Simulation summary

CsUBr5 [#15] by r2SCAN+U -> average net Bader charge per Cs atom 0.89 e, average net Bader charge per U atom 2.24 e, average net Bader charge per Br atom -0.63 e